Simulation summary

Formula, System, Functional, Remark, Result
"Si0.5Ge0.5(100)-(2×1), with one F on each dimer atom", "etch step (*Si)2(*SiF)GeF + F(g) → (*Si)(*SiF)GeF2 + *Si• (F• breaking the Ge-Si back bond, from the Ge side), at a site where one Ge atom starts bonded to F at 1.74, Si at 2.40, Si at 2.41, Si at 2.46 Å, 1.22 nm² cell", r2SCAN+rVV10, its electronic state is in doubt; one random arrangement of the alloy, length of the newly formed Ge-F bond in the product 1.76 Å
slab of Ge(111) whose top-layer atoms are each capped with one H, "etch step (*Ge)3GeH + HF(g) + HF(g) → (*Ge)3GeF + HF(g) + H2(g) (HF replacing H, with a second HF as the proton's relay), 1.25 nm² surface cell", r2SCAN+rVV10, -, length of the newly formed Ge–F bond in the product 1.77 Å